{"compound": "Ba5SrLa2In8", "space_group": "I4/mmm, No. 139", "system": "+2% biaxial strain parallel to (100), zero out-of-plane strain", "method": "r2SCAN", "average nearest-neighbor distance [Å]": 3.563, "distance from barium to the closest atom in its first coordination shell [Å]": 3.601, "longest center-to-vertex distance in the Ba coordination polyhedron [Å]": 4.430}
{"compound": "NbFe2Co8", "space_group": "C2/m", "method": "PET-OMat-S (machine-learned potential)", "mean atomic volume [Å³ per atom]": 11.5}